DFT results

Within r2SCAN, an O atom (bonded to 2 In and 2 Zn; 3.93 Å from the defect) at interstitial H (charge -1; as a hydroxyl; nearest metals In at 2.6 Å, Zn at 2.6 Å, Ga at 3.0 Å, Ga at 3.0 Å and Ga at 3.1 Å) in low-density a-InGaZnO4 (ρ = 5.24 g/cm³) (remark: such values missed their lab check; a learned potential made the glass; metals trap two of the electrons, and in HSE06 such forms are almost never as stable as charge +1) is found to have a quadrupole coupling C_Q of ¹⁷O of -1.51 MHz and a field-gradient asymmetry η of 0.53.